DFT results

Formula, Space group, System, Method, Remark, Surface energy [J/m2]
(001) orthorhombic RhTi2 surface, #63, 4.3 Å film, HSE06, doubtful: it includes the strain energy of another functional's geometry, 2.00
(10-10) trigonal CoIr2Ru3 surface, #164, 6.9 Å film, r²SCAN+rVV10, doubtful: it includes the strain energy of another functional's geometry, 3.31
VTc, Pm-3m, "(110) surface, 4.2 Å film", MACE-MPA-0 (machine-learned potential), -, 2.85
(001) orthorhombic yttrium sesquitelluride surface, #70, 6.4 Å film, PBEsol, -, 0.47
Ti2WCo3Ge3, Amm2, "(010) surface, 10.5 Å film", PBEsol, -, 2.52
(001) orthorhombic PdCaAs2 surface, #63, 9.3 Å film, r²SCAN, -, 0.65
(10-10) trigonal Al2GaScO6 surface, #164, 8.2 Å film, vdW-DF2, doubtful: it includes the strain energy of another functional's geometry, 1.24
(100) tetragonal Cu2La4O surface, #139, 4.9 Å film, BLYP, doubtful: it includes the strain energy of another functional's geometry, 0.70
(010) orthorhombic NiZrGe surface, #62, 5.8 Å film, PET-OMat-S (machine-learned potential), -, 1.92
(11-20) trigonal CuYMgP2 surface, #156, 8.0 Å film, PBEsol, -, 1.13
(100) tetragonal Al2CuAgSe4 surface, #121, 14.0 Å film, HSE06, -, 0.90
(11-20) rhombohedral In5NP4 surface, #160, 6.1 Å film, PET-MAD-S 1.6+D3(BJ) (machine-learned potential), -, 0.85
TaW, P-1, "(100) surface, 10.5 Å film", LDA, doubtful: it includes the strain energy of another functional's geometry, 3.51
(100) tetragonal Ga2NiRhLa surface, #129, 6.4 Å film, HISS, doubtful: it includes the strain energy of another functional's geometry, 1.44
(001) cubic neptunium dodecaboride surface, #225, 11.1 Å film, r²SCAN, -, 3.92
(100) monoclinic Y4SrSe5 surface, #12, 11.8 Å film, HSEsol, doubtful: it includes the strain energy of another functional's geometry, 0.98
(100) tetragonal TiSc4N4 surface, #87, 13.9 Å film, HSE06, doubtful: it includes the strain energy of another functional's geometry, 1.92
(001) orthorhombic NiPt6Mn2 surface, #69, 17.4 Å film, LDA, not the ground state; doubtful: it includes the strain energy of another functional's geometry, 2.59
(11-20) trigonal TiHf3P4 surface, #156, 9.0 Å film, r²SCAN+SOC, doubtful: it includes the strain energy of another functional's geometry, 1.82
CaNiSi2, P63/mmc, "(11-20) surface, 9.6 Å film", HSE06, doubtful: it includes the strain energy of another functional's geometry, 1.12
(001) monoclinic NdP5 surface, #11, 5.2 Å film, PBEsol+SOC, doubtful: the result may owe much to the strain of another method's geometry, 0.85
(110) orthorhombic InLaOSe2 surface, #39, 7.9 Å film, HSE06, -, 0.54
EuCuOSe, P4/nmm, "(100) surface, 7.8 Å film", PBEsol, -, 0.74
NaLiZnO2, C2/m, "(100) surface, 10.5 Å film", PBEsol, -, 0.48